scalar-relativistic PBE0 gives an isolated pair of neutral As atoms (lowest electronic state found, relative to the separate atoms) (remark: not checked against measurements) a potential energy of interaction with the atoms 2 Å apart of -3.584 eV. r2SCAN+rVV10 with PBEsol's Born charges and ε∞ gives O-deficient perovskite CaTiO3 with 1 O-site vacancy and 2 O-site N per 8 f.u. (lowest arrangement found, stress-free, space group P1, pseudocubic axes a ≤ b ≤ c, single domain at 0 K and fixed strain) (remark: this method missed its lab check; seems to include a switch that may be irreversible; the cell is polar, so this may be a frozen ferroelectric's response; r2SCAN+rVV10 overestimates undoped CaTiO3's permittivity) an effective dielectric constant along the c axis over a ±1 MV/cm field range of 135, a field-induced polarization at 1 MV/cm along c (stiffer field polarity) of 8.51 μC cm⁻², a capacitive energy density on charging to 1 MV/cm along +c or −c, whichever is dielectrically stiffer of 3.60 J/cm³, an electric polarisation induced by a 1 MV/cm field in the more polarisable sense of the c axis of 15.19 μC cm⁻² and a U_stored (E = 1 MV/cm, E ∥ c, softer polarity) of 5.04 J/cm³. transition-state theory on r2SCAN+rVV10 gives the reaction N-H* + Hf(OiPr)4 → N-Hf(OiPr)3* + iPrOH (Hf(OiPr)4 = tetraisopropoxohafnium) at a full inhibitor layer of acetic acid (bound by AcOH + NH2* → C2H3O2* + NH3; 4.3 per nm²), less one molecule per cell, on NH2/NH-terminated amorphous Si3N4 (4.3 NH2/nm², 4.3 NH/nm²) (1.16 nm² cell, gas at 10 Pa) (remark: not checked against measurements; crowded by its periodic images; its edge-sharing tetrahedra may be unusually reactive; one patch of a glass that a learned potential made; the slab has a lower form; with estimated vibrations) a base-10 logarithm of the per-site net rate in s⁻¹ at 150 °C, assuming no competing reactions of -2.8, a base-10 logarithm of the per-site net rate in s⁻¹ at 250 °C, assuming no competing reactions of -3.5 and a base-10 logarithm of the per-site net rate in s⁻¹ at 350 °C, assuming no competing reactions of -3.9. rev-vdW-DF2 gives NHNH/TiN(100) with mixed N/Ti termination a ΔE_ZPE upon adsorption of 0.06 eV, a net adsorbate charge (Bader partitioning of the electron density) of -0.72 e, a change in work function due to adsorption of one adsorbate per 1.07 nm² of -0.21 eV and a highest-frequency harmonic mode of the adsorbate of 3348 cm⁻¹. DFT-PBEsol predicts that antipolar orthorhombic (Pbca) Hf0.5Zr0.5O2 doped with 6.25 cat.% Si (clamped to the polar phase's (111) plane at 0% biaxial strain, in its own lowest orientation, one quasi-random Hf15Zr15Si2O64 cell) (remark: not checked against measurements) has a computed E_g (counting any defect levels) of 3.59 eV. r2SCAN-D4/SMD//B3LYP-D4 predicts that the splitting of the silicon–chlorine bond of SiH(SiH3)2–Cl (a cluster mimicking silicon etched with a halogen) by OH⁻ in water (3 further explicit waters, etchant at 1 mol/L, direct path with no adduct) (remark: this method missed its lab check; no saddle was found, so a constrained structure stands in for it; in ωB97M-V/SMD it lies below a neighboring minimum, so is no barrier from that side) has a ΔG_TS vs. isolated reactants (Si–O formation + Si–Cl scission + H transfer, T = 25 °C) of 35.8 kJ/mol. DD-PBE0 gives an O vacancy in amorphous In-Ga-Zn oxide (In:Ga:Zn = 1:2:1) (remark: a learned potential made the glass; not checked against measurements; in r2SCAN it would probably ionise first at most sites; a larger cell would probably lower r2SCAN's barrier at some sites) a standard deviation across sites of the minimum activation energy for a single vacancy jump, in the 0 charge state of 0.67 eV. DFT-HSE06 gives the fluorine-silicon pair (FO–SiZr) in monoclinic ZrO2 (in its lowest form at each charge) (remark: not checked against measurements) a lowest of the three principal elastic dipole components, charge +1, Fermi level pinned to the VBM (positive = lattice dilation) of -10.7 eV, a second-largest principal value of the elastic dipole tensor P_ij at q = +1 with the Fermi level at the valence band edge (positive sign for expansion) of -9.6 eV and a maximum principal elastic dipole, charge +1, E_F − E_VBM = 0 (positive for expansion) of 6.0 eV. HSE06 on r2SCAN geometries gives an O atom (bonded to 2 Ga and 2 Zn; 2.54 Å from the defect) at an O vacancy holding one H (charge -1; as H on metal; the missing O was bonded to 3 Ga and 1 Zn; nearest metals Ga at 2.0 Å, Ga at 2.2 Å, Ga at 2.4 Å, Zn at 2.4 Å and Ga at 3.0 Å) in amorphous In-Ga-Zn oxide (In:Ga:Zn = 1:3:2) (remark: such values missed their lab check; a learned potential made the glass; it may ionize in a larger cell; metals trap two of the electrons, and in HSE06 such forms are almost never as stable as charge +1; includes a lasting rearrangement of the glass) a ¹⁷O quadrupolar coupling constant C_Q of 4.53 MHz. r2SCAN+rVV10 predicts that polar orthorhombic (Pca21) ZrO2 with Ga on 6.25% of the cation sites and compensating vacancies on 1.56% of the O sites (stress-free, one quasi-random Zr30Ga2O63 cell) has a volume per cation of 33.73 Å^3 and a mean polar shift of the anions from ideal fluorite positions of 0.237 Å. ωB97M-V//ωB97X-D3(BJ) predicts that the unimolecular decomposition of the free GaH3(AsH3) cation to H + GaH2(AsH3)⁺ (remark: not checked against measurements) has a dissociation energy (T = 0 K) of 0.15 eV. BEEF-vdW on rescaled rev-vdW-DF2 geometries gives a single In-for-Ru substitution in the uppermost atomic plane of Ru(0001) (remark: the same calculation in rev-vdW-DF2 missed its lab check on pure metals) a formation energy of substitutional In at the Ru site relative to InH3(g) − 3/2 H2(g) and Ru(s) of -3.33 eV and an E_seg (vs. equivalent site 4.2 Å deep, negative when this site is preferred) of -2.34 eV. r2SCAN+rVV10 predicts that the reaction O-Hf(C5H5)(NMe2)2* + H2O → O-Hf(C5H5)(NMe2)(OH)* + HNMe2 (co-reactant's ligand exchange; following O-H* + HfCp(NMe2)3 → O-Hf(C5H5)(NMe2)2* + HNMe2; the grafted Hf is bonded to one O of the surface) on a-Ta2O5 surface, OH coverage 4.7 nm⁻² (1.27 nm² cell) (remark: this method missed its lab check on barriers; a higher saddle may lie on the way; a lower path may exist; one patch of a glass that a learned potential made; the barrier may be largely the molecule's release from another site) has a forward reaction barrier from the adsorbed state of 0.54 eV and an apparent barrier referenced to separated reactants of -0.28 eV. r2SCAN+rVV10//rev-vdW-DF2 predicts that the elementary step cyclo-CH(SiCl)CHCHCHCH* → (Cp)* + SiCl* on the Si termination of MnP-type RhSi(011) (lattice parameters b < a < c) (remark: not checked against measurements) has a reaction energy for separately adsorbed reactants and products of 0.59 eV. ωB97M-V//ωB97X-D3(BJ) gives formation of the O⁺ fragment ion from gaseous SbO2Br⁺ by neutral loss of SbOBr (remark: not checked against measurements) a dissociation energy (T = 0 K) of 5.24 eV. RPBE//rev-vdW-DF2 gives SiF3CH3 adsorbed on the Si-terminated (112) surface of tetragonal MoSi2 (remark: the same calculation in rev-vdW-DF2 missed its lab check) a binding energy to the surface (negative if bound) of 0.11 eV and a formation energy relative to CH4(g), SiH4(g), HF(g) and H2(g) of -3.27 eV.